HfS2, P-3m1 phase, with 5.56% of S replaced by As (1.7 × 10^21 cm^-3) (bulk layered crystal, periodic array of neutral dopants, at the undoped r2SCAN+rVV10 lattice, no spin-orbit coupling) was studied in LAK on r2SCAN+rVV10 geometries (remark: not checked against measurements; its carriers are neither clearly free nor bound; the valence band edge is ill-defined), where its mean energy of the majority-spin As p level in the valence band (above the valence band edge) equals -0.12 eV, its bottom of the majority-spin As p level in the valence band (above the valence band edge) equals -0.54 eV, its top of the majority-spin As p level in the valence band (above the valence band edge) equals 0.26 eV, its filling of the majority-spin As p level in the valence band equals 100 % and its share on As of the majority-spin As p level in the valence band equals 28 %.